Computed values

- Ga4Al4As7Sb (Cm): r²SCAN lattice constant a 26.56 Å, cell length b 4.057 Å, unit-cell parameter c 7.017 Å
- B19 TiPd (Pmma), Co-on-Pd substitution (CoPd), 6.25% Co: r²SCAN lattice constant a 4.538 Å, cell length b 2.778 Å, unit-cell parameter c 4.850 Å, average of the 12 shortest interatomic distances from the doping site 2.721 Å, relative change in volume per atom -0.982 %
- Ba2PtPdGa6 (R-3m), neutral Pt vacancy, 40-atom cell, from the pure elements: GGA-PBEsol formation energy 2.4 eV
- Cu3As2O8 (P-1), Si-on-As substitution (SiAs), 1 in 4: r²SCAN (remark: not the ground state; doubtful: two programs disagree under PBEsol) net magnetic moment of the simulation cell (spin only) 5 μB